C1 N3 Nb2 Ta2 in P4/mmm, No. 123 | LDA (VWN) | density of states within about 0.2 eV of the Fermi level: 0.477 states/eV per atom
Co1 Pd3 Se2 Te2 in P3m1, No. 156, under biaxial strain of +2.4% in the (0001) plane | r²SCAN+rVV10 | density of states within about 0.2 eV of the Fermi level: 0.707 states/eV per atom
C1 Cr1 N1 W1 in I-4m2, No. 119 | DFT (PBEsol) | density of states within about 0.2 eV of the Fermi level: 0.646 states/eV per atom | spin polarisation near the Fermi level: 21.32 % | largest spin moment on one atom: 1.771 μB
Al1 C2 Mg1 Ti6 in P4/mmm, No. 123 | PW91 | density of states within about 0.2 eV of the Fermi level: 0.581 states/eV per atom
Sr₂CuO₃ (distrontium cuprate) in Immm, No. 71, under biaxial strain of -0.8% in the (001) plane | DFT (PBE) | density of states within about 0.2 eV of the Fermi level: 0.125 states/eV per atom | energy relative to the unstrained cell: 1.147 meV/atom | mean in-plane stress, positive in tension: -1.390 GPa
NbRu2Al in P4/mmm, +1.2% uniaxial strain along [100] | DFT-LDA | density of states within about 0.2 eV of the Fermi level: 0.320 states/eV per atom
Ge1 Sn1 in P-6m2, No. 187, under biaxial strain of +3% in the (11-20) plane | DFT-LDA | density of states within about 0.2 eV of the Fermi level: 0.090 states/eV per atom
NiSn2Sb2 in P-3m1, at 2 GPa | DFT (PBEsol) | density of states within about 0.2 eV of the Fermi level: 0.616 states/eV per atom
antiperovskite Fe₃PdN, under biaxial strain of +2.4% in the (001) plane | DFT-LDA | density of states within about 0.2 eV of the Fermi level: 1.001 states/eV per atom | spin polarisation near the Fermi level: -58.09 % | largest spin moment on one atom: 2.516 μB
Mo1 Te4 Ti1 in P-6m2, No. 187, under biaxial strain of +1.2% in the (0001) plane | rVV10 | density of states within about 0.2 eV of the Fermi level: 0.314 states/eV per atom | energy relative to the unstrained cell: 2.599 meV/atom | mean in-plane stress, positive in tension: 1.319 GPa
Pd (palladium) in Fm-3m, No. 225, at p = 3 GPa | PBE+SOC | density of states within about 0.2 eV of the Fermi level: 2.085 states/eV per atom | mean Fermi velocity: 2.865 10⁵ m/s
AuGaO2 in P4mm | rev-vdW-DF2 (remark: doubtful) | density of states within about 0.2 eV of the Fermi level: 0.333 states/eV per atom